Calculated properties

Task: estimate the M05 result for ScGaN2 (space group P-3m1) (on the lattice of InGaN2).
Answer: theoretical E_g 2.26 eV

Task: estimate the r²SCAN result for Ni2Al (space group I4/mmm, tetragonal).
Answer: theoretical E_g 0.00 eV

Task: estimate the mBEEF result for Mg2LaAs2 (space group P-3m1, trigonal) ((0001) plane strained biaxially by +3%) (remark: doubtful).
Answer: E(ε) − E(0) 14.62 meV atom⁻¹

Task: estimate the GW (G0W0@PBEsol) result for beta-SnSe (remark: doubtful).
Answer: theoretical min. direct gap 0.524 eV
As measured, SnSe (orthorhombic, Pnma) has a smallest direct gap of 1.2 eV (300 K).

Q: What does SCAN give for Be3HgS4 (space group P-43m, cubic)?
A: The volume per atom is 16.9 Å³ per atom.

Task: estimate the r²SCAN result for UAs (space group P63/mmc) (remark: doubtful; without LO-TO splitting).
Answer: ω_max(Γ) 182 cm⁻¹

Q: What does mBJ give for HfGeO4 (space group I-4m2)?
A: The hole effective mass (harmonic mean over directions) is 4.410 m₀.

Task: estimate the HSE result for Cd2HfZrN4 (space group P2/m) (remark: without LO-TO splitting).
Answer: ω_max(Γ) 639 cm⁻¹

Task: estimate the r2SCAN+D3(BJ) result for Ne (space group Fm-3m).
Answer: effective mass of electrons 0.76 m₀
When Ne (solid, Fm-3m) is measured, the electron mass is 0.5 m_e (from Wannier series of CH3I impurity, impurity exciton spectra).

Task: estimate the r²SCAN result for K2BaMnV2O8 (space group P-3m1, trigonal) ((11-20) plane strained biaxially by +1%).
Answer: strain along the (11-20) plane normal -0.694 %

Task: estimate the PBEsol+SOC result for Pu4LuCo3 (space group I4/mcm).
Answer: DOS within ~0.4 eV of E_F 2.627 states/eV per atom, largest atomic spin magnetic moment 4.442 μ_B and largest orbital moment magnitude on any atom 1.927 μ_B

Q: What does r2SCAN+D3(BJ) give for Nb2Pt2S7Te (space group Pm, monoclinic)?
A: The volume per atom is 21.2 Å³ per atom.

Task: estimate the r²SCAN result for Cu3BiO6 (space group Cmmm).
Answer: volume per atom 11.2 Å³ per atom

Task: estimate the HSE12s result for Pt4Ni3 (space group R3, rhombohedral) (magnetic ordering: ferromagnetic).
Answer: theoretical E_g 0.00 eV

Task: estimate the optB88-vdW result for TlRbLa2O4 (space group P-6m2, hexagonal).
Answer: bulk modulus B_0 73 GPa

Q: What does CHGNet 0.3.0 (machine-learned potential) give for CaSnO3 (space group R-3) (-4.5% biaxial strain in the (0001) plane, other dimensions held)?
A: The E(ε) − E(0) is 52.31 meV atom⁻¹ and the mean in-plane stress σ_∥ (positive = tensile) is -15.55 GPa.

Q: What does r²SCAN give for TiAlO3 (space group Pnma, orthorhombic) ((001) plane strained biaxially by +1.5%)?
A: The theoretical E_g is 0.00 eV.

Q: What does r²SCAN give for MgSc3N (space group Cmmm, orthorhombic)?
A: The ΔE_f is -0.92 eV per atom.

Task: estimate the RPA@r2SCAN result for NbV2C2 (space group R-3m, rhombohedral).
Answer: ΔE_f -0.55 eV per atom

Task: estimate the DFT-LDA result for Mn2Ru3Pt2Ni3 (space group P4/mmm, tetragonal).
Answer: net spin moment 0.50 μB/atom

Task: estimate the vdW-DF-cx result for foordite SnNb2O6 ((001) plane strained biaxially by +4.5%).
Answer: theoretical E_g 1.91 eV
As measured, unstrained SnNb2O6 (C2/c) has an optical gap of 2.3 eV (powder, diffuse reflectance).

Task: estimate the GGA-PBEsol result for EuAgTeF (space group P4/nmm, tetragonal) (uniaxial strain ε = -1.5% along [110]).
Answer: volume per atom 20.9 Å³ per atom

Q: What does HSE give for TiRuAl2 (space group F-43m, cubic)?
A: The volume per atom is 14.1 Å³ per atom.

Task: estimate the PET-OMat-S (machine-learned potential) result for SrCaAu2In2 (space group P-3m1, trigonal).
Answer: lowest ω_opt(Γ) (< 0 if imaginary) 46.87 cm⁻¹